First-principles data

formula	case	functional	remark	E_diss at 0 K [eV]
gas-phase In–I bond cleavage in InI⁻ yielding In⁻ + I	-	ωB97M-V//ωB97X-D3(BJ)	not checked against measurements; an atom's spin-orbit lowering may be too small	3.55
the gas-phase dissociation MoSCl⁻ → MoS⁻ + Cl	-	ωB97M-V//ωB97X-D3(BJ)	not checked against measurements	4.94
SH⁻ + Sn(SH)₂ fragmentation channel of gas-phase Sn(SH)₃⁻	-	ωB97M-V//ωB97X-D3(BJ)	not checked against measurements	2.14
cleavage of free CHF₂CHF₂⁺ into CHF₂CF₂ and H with the charge retained on the H fragment	parent molecule: 1,1,2,2-tetrafluoroethane	ωB97M-V//ωB97X-D3(BJ)	not checked against measurements	6.42
cleavage of free Co(CO)₂⁺ into Co(CO) and CO with the charge remaining on Co(CO)	-	ωB97M-V//ωB97X-D3(BJ)	not checked against measurements; unsure, as CCSD(T) disagrees	1.56
gas-phase dissociation ScMe2(OH)⁺ → ScMe(OH) + CH3⁺	-	ωB97M-V//ωB97X-D3(BJ)	not checked against measurements	4.55
gas-phase dissociation MoCp(OMe)⁻ → MoCp + OCH3⁻	-	ωB97M-V//ωB97X-D3(BJ)	not checked against measurements	3.79
gas-phase dissociation Co(MeCp)⁺ → Co⁺ + MeCp	-	ωB97M-V//ωB97X-D3(BJ)	not checked against measurements; unsure, as CCSD(T) disagrees	3.62